Computed values

| Crystal | Symmetry | Case | Functional | Remark | Result |
|---|---|---|---|---|---|
| CuNb2Sb3 | P-4m2 | +0.75% axial strain in the [001] direction | TM | - | density of electronic states g(E) within roughly 0.2 eV on either side of the Fermi level 0.609 states/eV per atom; E_strained − E_unstrained 0.517 meV atom⁻¹; σ (uniaxial, tension positive) 1.397 GPa |
| half-Heusler MgCuSb | - | - | HSE06 hybrid DFT | - | density of electronic states g(E) within roughly 0.2 eV on either side of the Fermi level 0.091 states/eV per atom |
| RhCo2Sn | P4/mmm | - | r2SCAN+rVV10 | - | density of electronic states g(E) within roughly 0.2 eV on either side of the Fermi level 0.454 states/eV per atom; mean Fermi speed 3.813 10⁵ m/s; spin polarization near the Fermi level -48.39 %; maximum spin magnetic moment on a single atom 1.802 μ_B |
| BaRh3Ge2 | P6/mmm | - | r2SCAN meta-GGA | doubtful: the k-mesh, or the interpolation on it, may be too coarse | density of electronic states g(E) within roughly 0.2 eV on either side of the Fermi level 0.262 states/eV per atom |